Calculated properties

B₂O₃ (space group Cc) by HSE -> calculated band gap Eg 9.78 eV [observed: B2O3 (phase not stated): band gap = 9.0 eV]
K₃PO₄ (space group Pmn2₁) by GGA-PBE -> calculated band gap Eg 3.45 eV
B3 AlSb by HSE -> calculated band gap Eg 1.78 eV [observed: band gap = 1.6 eV (zincblende, 0 K)]
Be₃P₂ (space group Ia3̄) by r2SCAN+rVV10 -> calculated band gap Eg 1.17 eV